Calculated properties

We ran r²SCAN ΔSCF on r²SCAN+rVV10 geometries on a surface Ge atom (bonded to 3 Ge, and to O of the adsorbate; 0.5 Å below the adsorbate-free surface's top heavy atom) beside the adsorbed product of the step MoO2Cl2 → MoO2Cl* + Cl* on clean Ge(100)-p(2×2) surface with asymmetric dimers (at a coverage of 0.78/nm²) (remark: its lab check passed, but had no case like this; a 3p hole stands in for the 3d one; the product may have lower forms) and found that its Ge 3d5/2 core-electron binding energy (CEBE) from the adsorbate-free substrate's vacuum level on a scale anchored to one measured line is 34.19 eV, its ΔBE(Ge 3d5/2) vs. the substrate peak is 0.39 eV, its ΔBE_initial(Ge 3d5/2) vs. substrate peak is 0.26 eV and its final-state component of the Ge 3d5/2 CLS (referenced to the substrate line) is 0.13 eV. We ran r²SCAN ΔSCF on r²SCAN+rVV10 geometries on a Ge atom (bonded to 2 H, and to 3 Cu of the surface) of intact adsorbed GeH2 on bare Cu(111) (coverage 1.14 per nm²) (remark: its lab check passed, but had no case like this; a 3p hole stands in for the 3d one; at best metastable, as a reacted form is lower) and found that its binding energy Eb of the germanium 3d5/2 level with respect to the Fermi energy after calibration to one experimental line is 28.54 eV. When a surface Ge atom (bonded to H and 2 Ge, and to Al of the adsorbate; 0.2 Å above the adsorbate-free surface's top heavy atom) beside reacted AlEt3 (split into C4H10Al (on Ge) and C2H5 (on Si)) on dimerized (100) surface of Si₀.₅Ge₀.₅ with (2×1) periodicity and one hydrogen atom adsorbed on each dimer atom (at a coverage of 0.82/nm²) is calculated with r²SCAN ΔSCF on r²SCAN+rVV10 geometries (remark: its lab check passed, but had no case like this; one random arrangement of the alloy; a 3p hole stands in for the 3d one; other products may be lower), the Ge 3d5/2 core-electron binding energy (CEBE) from the adsorbate-free substrate's vacuum level on a scale anchored to one measured line is 33.51 eV, the ΔBE(Ge 3d5/2) vs. the substrate peak is -0.13 eV, the ΔBE_initial(Ge 3d5/2) vs. substrate peak is -0.34 eV and the final-state component of the Ge 3d5/2 CLS (referenced to the substrate line) is 0.21 eV.